{"compound": "tetragonal zinc metastannate (ZnSnO3)", "space_group": "I4/mcm, No. 140", "method": "GAM", "remark": "without LO-TO splitting", "maximum zone-center phonon frequency (no LO-TO splitting) [cm-1]": 850}
{"compound": "orthorhombic Cr5Si", "space_group": "Cmmm, No. 65", "method": "MN15-L", "near-Fermi-level density of states (DOS, window half-width ≈ 0.2 eV) [states/eV per atom]": 0.403}
{"compound": "tetragonal FePb4", "space_group": "P4/mcc, No. 124", "method": "HSE03", "remark": "doubtful", "V/N [A^3/atom]": 27.6}
{"compound": "Cu2PbAs2", "space_group": "I-42d", "method": "r²SCAN", "reflectance (589 nm) [%]": 48.89, "n(589 nm)": 2.426, "extinction coefficient k at 589 nm": 2.692, "n(193 nm)": 1.224, "extinction coefficient k at 193 nm": 2.090}
{"compound": "monoclinic ordered VPtS3Te0.5Se0.5", "space_group": "Cm, No. 8", "system": "in the Nb2Pt2S6TeSe lattice", "method": "r²SCAN", "total magnetic moment per atom [Bohr magnetons per atom]": 0.18}
{"compound": "Ni3CuAl3", "space_group": "R3m", "method": "EAM (force field)", "remark": "doubtful: it relaxed to a cell whose proportions differ from the given one's by over 8%", "B0 [GPa]": 68}
{"compound": "rhombohedral InSc2Al4N7", "space_group": "R3m, No. 160", "system": "(0001) biaxial strain, ε = +1%", "method": "r²SCAN", "electron effective mass [mₑ]": 0.40}
{"compound": "hexagonal La2PtSb2", "space_group": "P6_3/mmc, No. 194", "method": "r²SCAN", "ΔEf [eV/atom]": -1.42}